Formula & Space group & Case & Method & Remark & Fermi contact term for ⁶⁹Ga [MHz] & Axial hyperfine coupling constant b of ⁶⁹Ga (with A∥ = a + 2b) [MHz] \\
\hline
zinc-blende GaAs & F-43m & Sn on Ga's site next to a vacancy of As, charge +1, spin 1/2, about Cs symmetry, nucleus: Ga with 4 As at 2.45 to 2.46 Å, 4.13 Å from the atom with the most spin, mean of 2 alike & PBEsol on HSE06 geometries & this charge is never the stable one; the isotropic part lacks core polarization & 126 & 5.19 \\
wurtzite GaN & P63mc & Fe on Ga's site next to interstitial Be, charge +2, spin 5/2, about Cs symmetry, nucleus: Ga with 4 N at 1.93 to 1.95 Å, 3.21 Å from the atom with the most spin, mean of 2 alike & PBEsol on HSE06 geometries & the isotropic part lacks core polarization & 10.6 & 1.42 \\
beta-Ga2O3 & C2/m & Ti_Ga-Ca_Ga pair, charge +1, spin 1/2, on the Ga site with 6 O at a mean 2.00 Å and the Ga site with 6 O at a mean 2.00 Å, about C1 symmetry, nucleus: Ga with 6 O at 1.93 to 2.07 Å, 2.07 Å from the atom with the most spin & r2SCAN on HSE06 geometries & the isotropic part lacks core polarization; in a test radical the isotropic part was over 25% off the all-electron value & -43.9 & -0.60 \\